Calculated properties

Calculations on F on N's site with added H near the interface of Al2O3 on GaN(0001) (4.7 Å into the GaN from its (0001) gallium-face interface with Al2O3 (interface 1)) with HSE06 (remark: one site in one model; not checked against measurements) yield an Eb(H) at constant q = +1 (vs. free H atom, Eb > 0 means bound) of 2.68 eV, a hydrogen binding energy referenced to the isolated atom (Fermi energy at the center of the GaN bandgap, positive if favorable) of 1.51 eV and a binding energy relative to an isolated H atom with the Fermi level at the conduction band minimum of GaN (positive = bound) of 1.87 eV.

Calculations on the reaction Ru(CH2CHCHCH2)(PhEt)* → Ru(CH2CHCHCH)(PhEt)* + H* on Ru(0001) precovered with 7.5 CO per nm² (1.59 nm² cell, PhEt: ethylbenzene) with rev-vdW-DF2 (remark: this method missed its lab check on clean surfaces' barriers; the clean surface was searched harder than the layer) yield a difference in gas-referenced transition-state energy between the covered and clean surfaces (covered − clean) of 1.39 eV.

Calculations on Ni-site Nb (Nb_Ni) in orthorhombic Ni2Si (space group Pnma, #62) (energetically preferred site among the inequivalent ones) with optB86b-vdW on r2SCAN geometries (remark: not checked against measurements) yield a Nb impurity formation energy, referenced to bulk Nb and bulk Ni of 0.90 eV.

Calculations on a Zn atom (bonded to 5 O; 3.30 Å from the defect) at an O vacancy (charge 0; the missing O was bonded to 2 Ga and 1 Zn; nearest metals Zn at 1.5 Å, Ga at 1.8 Å, Ga at 2.1 Å, Zn at 3.1 Å and Zn at 3.3 Å) in non-crystalline In–Ga–Zn oxide with [In]:[Ga]:[Zn] = 1:1:2 with LAK on r2SCAN geometries (remark: such values missed their lab check; a learned potential made the glass; includes a lasting rearrangement of the glass) yield a C_Q(⁶⁷Zn) of 27.7 MHz.